Computed values

When Zr substituting for Hf (13-fold site) in Hf3Pd4Ge2Si2 (C2/m) (1 in 9) is calculated with DFT-PBEsol, the energy of substitution is -0.27 eV.

We ran optB88-vdW on Sn substituting for Ge in Hf3Ti2Ge3 (P63/mcm) (1 in 12) (remark: doubtful: it includes the strain energy of another functional's geometry) and found that its energy of substitution is 1.27 eV.

We ran DFT-HSE06 on a P_Sb center in BaLaPd2Sb2 (P-3m1) (on 1 of 8 sublattice sites) and found that its energy of substitution is -0.04 eV.

When a Ru_Ge center in half-Heusler TiPtGe (F-43m) (on 1 of 8 sublattice sites) is calculated with vdW-DF2, the energy of substitution is 2.67 eV.

When a Eu_La center (site 1 of 2) in triclinic La2W2O9 (on 1 of 4 sublattice sites) is calculated with SCAN+rVV10 (remark: doubtful: it includes the strain energy of another functional's geometry), the energy of substitution is 2.36 eV.

We ran MACE-MPA-0 (machine-learned potential) on Cl substituting for S in CsAu3S2 (P-3m1) (1 in 12) and found that its energy of substitution is 0.16 eV.

When a Pb_Ta center in ScTa2Fe9 (C2/m) (on 1 of 6 sublattice sites) is calculated with DFT-r2SCAN (remark: doubtful: it includes the strain energy of another functional's geometry), the energy of substitution is 1.01 eV.

We ran PET-MAD-S 1.6 (machine-learned potential) on an In_Sn center (4-fold site) in Ba2Ag4Sn3Bi (P-4m2) (on 1 of 12 sublattice sites) and found that its energy of substitution is -0.07 eV.